Simulation summary

Calculations on TiGeRuO6 (P21/c) with r2SCAN+U yield a net moment of 0.00 μB per atom.